Simulation summary

a-SiOₓ with x = 1.75 and one extra Ir atom, mean over cells' lowest sites by HSE06 on r²SCAN geometries (remark: not checked against measurements; the glass is a bond-switching model; a charge between them is left out, as it didn't stay on the guest) => (3+/1+) level relative to the valence band maximum 0.41 eV
In1 P1, Tc incorporated on the In sublattice (TcIn), net spin 1 μB at charge +1 and 0 μB at charge 0 by r²SCAN (remark: this method missed its lab check) => (1+/0) level relative to the valence band maximum 0.26 eV, (1+/0) level's depth below the conduction band minimum 0.77 eV